First-principles data

| formula | symmetry | system | functional | remark | result | experiment |
|---|---|---|---|---|---|---|
| NbPd | P4/nmm | - | DFT (LDA) | - | V/N 15.8 Å³/atom | - |
| B2 CoFe | Pm-3m, #221 | - | DFT-HSE06 | without LO-TO splitting | ω_max(Γ) 276 1/cm | - |
| Mo6As5P | P-62m, #189 | - | MS0 | - | formation energy -0.29 eV per atom | - |
| AuIn3As2Te2 | P-4m2, #115 | - | HSE12 | - | computed lowest direct band-gap energy E_dir 0.195 eV | - |
| barium magnesium zinc oxide Ba6MgZnO8 | R32, #155 | - | MACE-MPA-0 (machine-learned potential) | - | V/N 19.5 Å³/atom | - |
| Ba-Mg compound BaMg3 | Pmmm, #47 | - | DFT-HSE06 | doubtful | mean Fermi velocity ⟨v_F⟩ 4.651 10⁵ m/s | - |
| lead rhenium oxide PbRe2O6 | P-31m, #162 | - | HSE12s | - | maximum site-projected spin moment 1.275 μB | - |
| cesium sodium lithium phosphide Cs2Na3LiP2 | Pm, #6 | - | DFT-r2SCAN | doubtful | hole effective mass (harmonic mean over directions) 1.164 mₑ | - |
| TaW3 | Immm | - | r2SCAN+SOC | - | DOS near E_F (about ±0.2 eV) 0.333 states/eV per atom; mean Fermi velocity ⟨v_F⟩ 7.545 10⁵ m/s | - |
| tin niobium germanide SnNb4Ge5 | R3m, #160 | - | DFT-r2SCAN | - | lowest optical-branch frequency at the BZ center (negative for an imaginary mode) 13.03 1/cm | - |
| Nb-Ru-Ni-Al compound NbRuNiAl | P4mm, #99 | - | DFT-PBEsol | - | V/N 13.7 Å³/atom | - |
| Rh-Sn-Pb compound Rh4Sn3Pb5 | P-43m, #215 | under uniaxial strain of +2.4% in the [110] direction, other dimensions fixed | SevenNet-l3i5 (machine-learned potential) | - | lowest optical-branch frequency at the BZ center (negative for an imaginary mode) 27.03 1/cm | - |
| Cu3TaS2Te2 | Cmm2, #35 | - | MS-PBEl | doubtful: it includes the strain energy of another functional's geometry | formation energy -0.40 eV per atom | - |
| potassium gallium tin sulfide KGaSnS4 | I-4, #82 | under biaxial strain of +0.75% in the (001) plane | DFT (LDA) | - | computed bandgap energy 2.37 eV | unstrained KGaSnS4 (cubic, Pa-3): band gap 2.1 eV |
| cobalt molybdenum nitride CoMoN2 | P63/mmc, #194 | lattice fixed to that of CdMoN2 | DFT-PBEsol | - | DOS near E_F (about ±0.2 eV) 0.740 states/eV per atom; spin polarization near E_F -86.06 %; maximum site-projected spin moment 2.418 μB | - |
| Ag2GaAlO4 | Pmma | - | DFT-r2SCAN | without LO-TO splitting | ω_max(Γ) 732 1/cm | - |
| calcium gold antimonide CaAuSb | P63mc, #186 | [1-100] axis strained uniaxially by -2.4% | PET-OMat-S (machine-learned potential) | without LO-TO splitting | ω_max(Γ) 190 1/cm | - |
| Al4SnSiTe2 | I-4, #82 | lattice fixed to that of Al4SnSiSe2 | DFT-HSE06 | - | computed lowest direct band-gap energy E_dir 1.359 eV | - |
| Mn-Pt-Ni compound MnPt2Ni9 | P-3m1, #164 | - | AM05 | - | DOS near E_F (about ±0.4 eV) 1.371 states/eV per atom; spin polarization near E_F -38.95 %; maximum site-projected spin moment 3.449 μB | - |
| La-Au-Zn-Sn compound LaAuZn2Sn | Imm2, #44 | - | DFT-PBEsol | without LO-TO splitting | ω_max(Γ) 208 1/cm | - |
| GaCl2I | C2/m, #12 | under 6 GPa | HSE06+D3 | - | computed lowest direct band-gap energy E_dir 4.240 eV | - |
| In3BP4 | Pmm2, #25 | - | HSE12s | - | computed lowest direct band-gap energy E_dir 1.165 eV | - |
| La2O2Se | I4/mmm, #139 | under biaxial strain of +1% in the (001) plane | DFT-PBEsol | without LO-TO splitting | ω_max(Γ) 438 1/cm | - |
| calcium magnesium carbide Ca3MgC8 | Immm, #71 | - | MGGAC | doubtful | hole effective mass (harmonic mean over directions) 1.431 mₑ | - |